Calculated properties

Crystal, System, Theory, Remark, Segregation energy from its most stable site in bulk Mo (negative if bound) (most stable site) [eV]
N at the Σ5 (210)[001] symmetric tilt grain boundary in bcc Mo, 1.13 solute atoms per nm², PBEsol, the same calculation in r2SCAN missed its lab check, -2.21